Simulation summary

Formula, Space group, Method, Remark, Energy of mixing from FeCu2Ga3 and MnCu2Ga3 in the P4/mmm structure [meV/atom]
tetragonal MnFeCu4Ga6, "I4/mmm, tetragonal", r²SCAN, doubtful: the cell and its end members may not have kept one structure, 19.30